First-principles data

At the ωB97M-V//r²SCAN+rVV10 level, the reaction Zr(en)* + 4 F* → Zr vacancy + ZrF4(en)(g) (en = ethylenediamine) at a top Zr atom (originally bonded to 6 F) on ZrF4 (β polymorph), (100) surface (surface unit cell of 1.54 nm²) (remark: not checked against measurements) shows an etch product desorption energy of 4.37 eV.